hydroxylated α-cristobalite SiO2(101) (single silanols, 4.9 OH/nm²), band of the O-H stretch of weakly hydrogen-bonded OH bonded to Si (one mode per cell) at the reacting site before the step O-SiMe3* + InMe3 → O-InMe2* + SiMe4 (earlier: SiMe3(NMe2) binds at O-H and loses NMe2 as HNMe2), cell area 1.6 nm² by r2SCAN+rVV10 (remark: such values missed their lab check in r2SCAN+rVV10; rough for a hydrogen-bonded group) => Morse estimate of the anharmonic vibrational wave number 3565 cm⁻¹